Computed values

[rSCAN] hcp Pt (remark: doubtful: it includes the strain energy of another functional's geometry): structural energy difference ΔE relative to the fcc phase = 68.49 meV/atom
[PET-OMat-S (machine-learned potential)] Al (Im-3m): structural energy difference ΔE relative to the fcc phase = 109.6 meV/atom
[EAM (force field)] hcp Ag: structural energy difference ΔE relative to the fcc phase = 0.33 meV/atom
[MACE-MPA-0 (machine-learned potential)] bcc Ni: structural energy difference ΔE relative to the fcc phase = 85.15 meV/atom